{"formula": "K₂BaThSe₄", "sg": "P2/m, no. 10", "xc": "r2SCAN with spin–orbit coupling", "valence spin splitting [meV]": 0.00, "valence spin splitting coefficient α [eV Å]": 0.00, "conduction spin splitting [meV]": 0.00, "conduction spin splitting coefficient α [eV Å]": 0.00}
{"formula": "C2O5F2", "sg": "P41212", "xc": "r2SCAN with spin–orbit coupling", "valence spin splitting [meV]": 0.00, "conduction spin splitting [meV]": 0.00}